First-principles data

Formula	System	Theory	Remark	Result
diffusive transport of tantalum along the Σ3[1$\bar{1}$0](112) symmetric tilt GB in rhodium (fcc)	-	r2SCAN	this method missed its lab check	Q along [1$\bar{1}$0] (formation + migration) 2.65 eV; Q along [11$\bar{1}$] (formation + migration) 2.81 eV; minimum activation energy over directions, referenced to bulk diffusion -1.07 eV; Q$_{gb}$ − Q$_{v}$ + E$_{seg}$ (minimum over directions, E$_{seg}$ < 0 for segregation) -1.17 eV
bismuth diffusion along the coincidence-site-lattice interface between copper (111) and nitrogen-terminated TiN(111)	domain-matched at 4:3 surface unit cells, 30° twist, TiN carrying strains of -2.4% and -2.4%	RPBE	the same calculation in r2SCAN missed its lab check; an idealized interface	Q along [$\bar{1}$01] (formation + migration) 1.09 eV; Q along [1$\bar{2}$1] (formation + migration) 1.09 eV; minimum activation energy over directions, referenced to bulk diffusion -0.17 eV; Q$_{gb}$ − Q$_{v}$ + E$_{seg}$ (minimum over directions, E$_{seg}$ < 0 for segregation) -0.51 eV
B diffusion along the Σ11 (113)[1-10] symmetric tilt grain boundary in fcc Cu	-	PBEsol	the same calculation in r2SCAN missed its lab check	Q along [1$\bar{1}$0] (formation + migration) 1.75 eV; Q along [33$\bar{2}$] (formation + migration) 1.75 eV; minimum activation energy over directions, referenced to bulk diffusion 0.77 eV; Q$_{gb}$ − Q$_{v}$ + E$_{seg}$ (minimum over directions, E$_{seg}$ < 0 for segregation) -0.46 eV
boundary diffusion of Mg in fcc Al along the Σ11 (113)[1$\bar{1}$0] symmetric tilt boundary	-	RPBE	the same calculation in r2SCAN missed its lab check	Q along [1$\bar{1}$0] (formation + migration) 0.92 eV; Q along [33$\bar{2}$] (formation + migration) 1.27 eV; minimum activation energy over directions, referenced to bulk diffusion -0.27 eV; Q$_{gb}$ − Q$_{v}$ + E$_{seg}$ (minimum over directions, E$_{seg}$ < 0 for segregation) -0.39 eV
O transport along the Σ9 (221)[1$\bar{1}$0] symmetric tilt GB in bcc Mo	-	RPBE	the same calculation in r2SCAN missed its lab check	Q along [1$\bar{1}$0] (formation + migration) 1.32 eV; Q along [11$\bar{4}$] (formation + migration) 1.75 eV
Y diffusion along the [1$\bar{2}$10] symmetric tilt boundary with a (10$\bar{1}$2) boundary plane in hcp Ru	-	RPBE	the same calculation in r2SCAN missed its lab check	Q along [1$\bar{2}$10] (formation + migration) 3.27 eV; Q along [10$\bar{1}$$\bar{1}$] (formation + migration) 4.50 eV; minimum activation energy over directions, referenced to bulk diffusion -0.75 eV; Q$_{gb}$ − Q$_{v}$ + E$_{seg}$ (minimum over directions, E$_{seg}$ < 0 for segregation) -2.18 eV
magnesium diffusion in the Ir lattice	-	RPBE	the same calculation in r2SCAN missed its lab check	total activation energy for diffusion 3.97 eV
hydrogen interfacial diffusion at the coincidence-lattice interface of Ir(111) against Si$_{3}$N$_{4}$(0001) in its β phase	domain-matched at 25:3 surface unit cells, 30° twist, Si$_{3}$N$_{4}$ carrying strains of 3.2% and 3.2%	r2SCAN	this method missed its lab check; an idealized interface; some host atoms leave their sites in the lowest form	Q along [$\bar{1}$01] (formation + migration) 1.32 eV; Q along [1$\bar{2}$1] (formation + migration) 1.32 eV; minimum activation energy over directions, referenced to bulk diffusion 1.02 eV; Q$_{gb}$ − Q$_{v}$ + E$_{seg}$ (minimum over directions, E$_{seg}$ < 0 for segregation) -1.01 eV
diffusive transport of H in a bulk bcc Nb matrix	-	RPBE	the same calculation in r2SCAN missed its lab check	total activation energy for diffusion 0.15 eV
H diffusion along the coincidence interface of Al(111) with Ti-terminated TiN(111)	matched at 13:12 surface cells, rotated by 16.1°, TiN strained by -1.7% and -1.7%	RPBE	the same calculation in r2SCAN missed its lab check; an idealized interface	Q along [$\bar{1}$01] (formation + migration) 0.39 eV; Q along [1$\bar{2}$1] (formation + migration) 0.39 eV; minimum activation energy over directions, referenced to bulk diffusion 0.21 eV; Q$_{gb}$ − Q$_{v}$ + E$_{seg}$ (minimum over directions, E$_{seg}$ < 0 for segregation) -0.39 eV
Mo diffusion along the Σ3(112)[1$\bar{1}$0] symmetric tilt GB in bcc W	-	PBEsol	the same calculation in r2SCAN missed its lab check	Q along [1$\bar{1}$0] (formation + migration) 4.68 eV; Q along [11$\bar{1}$] (formation + migration) 4.43 eV; minimum activation energy over directions, referenced to bulk diffusion -0.67 eV; Q$_{gb}$ − Q$_{v}$ + E$_{seg}$ (minimum over directions, E$_{seg}$ < 0 for segregation) -0.71 eV
Co diffusion along the coincidence interface of Cu(111) with C-terminated 3C-SiC(-1-1-1)	domain-matched at 13:9 surface unit cells, 13.9° twist, SiC carrying strains of -1.4% and -1.4%	PBEsol	the same calculation in r2SCAN missed its lab check; an idealized interface	Q along [$\bar{1}$01] (formation + migration) 1.60 eV; Q along [1$\bar{2}$1] (formation + migration) 1.60 eV; minimum activation energy over directions, referenced to bulk diffusion -0.77 eV; Q$_{gb}$ − Q$_{v}$ + E$_{seg}$ (minimum over directions, E$_{seg}$ < 0 for segregation) -0.90 eV